| Crystal | Space group | Case | Method | Remark | Result |
|---|---|---|---|---|---|
| In2Se5 | C2/m | - | r²SCAN+D3(BJ) | - | V/N 27.3 Å³/atom |
| Sc8P3Te3S | R-3m | neutral P interstitial, 30-atom cell, from the pure elements | r²SCAN-L | doubtful: it includes the strain energy of another functional's geometry | defect formation energy -3.77 eV |